Computed values

Formula & Space group & Functional & Energy above the convex hull of other compositions from a machine-learning potential [meV per atom] & ML-potential pressure P at the DFT lattice parameters [GPa] \\
\hline
tetragonal Mg2 Rh1 & I4/mmm, no. 139 & the learned potential PET-MAD & -20 & -1.3 \\